Relaxed structures from a DFT study of the gas-phase addition RuO4 + NH3 → RuO2(NH2O)(OH)

They can include metastable forms and fragments. Learned potentials proposed many of the starting structures.

A free molecule (3 H, 1 N, 4 O and 1 Ru atoms, singlet), relaxed in ωB97X-D3(BJ):
9
pbc="F F F"
Ru -1.086 0.543 0.659
N 1.181 -0.295 -0.804
H 2.121 -0.009 -0.539
H 1.157 -0.384 -1.817
O 0.361 0.819 -0.512
O -0.647 -1.248 0.853
H 0.149 -1.382 0.293
O -0.754 1.313 2.079
O -2.482 0.641 -0.213
